DFT results

## Cu6Zn2N (#123)
SevenNet-0 (machine-learned potential) results
volume per atom: 12 Å^3/atom

## ZrMoSe3Te (#156)
DFT (LDA) results
volume per atom: 22 Å^3/atom

## Pt2Rh (I4/mmm)
DFT-r2SCAN results
volume per atom: 15 Å^3/atom

## CuZn2GaTe4 (#121), biaxially strained by +1.6% in the (100) plane
MACE-MPA-0 (machine-learned potential) results
volume per atom: 30 Å^3/atom